Calculated properties

a 4-layer stack of InSe in AbbA BccB AbbA BaaB stacking, sites lettered from the bottom, anions in capitals by r2SCAN+rVV10 (remark: not checked against measurements) => interlayer binding energy Eb per interface 14.87 meV/Å², electrostatic potential of the top vacuum region relative to the bottom one -1.0 mV, vertical electric polarisation P_2D (upwards taken as positive) -0.009 pC/m
5-layer stack of BN in Ab Bc Cb Bc Ca stacking, stacking written from the bottom layer up, anion sites capitalized by DFT-LDA (remark: not checked against measurements; the LDA lacks long-range dispersion) => interlayer binding energy Eb per interface 10.17 meV/Å²
4L-WSe2 (AbA CaC AbA BcB), stacking written from the bottom layer up, anion sites capitalized by DFT-LDA (remark: not checked against measurements; the LDA lacks long-range dispersion) => interlayer binding energy Eb per interface 12.45 meV/Å²
a 5-layer stack of WS2 in AbA BaB AcA BaB AbA stacking, sites lettered from the bottom, anions in capitals by DFT-LDA (remark: not checked against measurements; the LDA lacks long-range dispersion) => interlayer binding energy Eb per interface 12.38 meV/Å²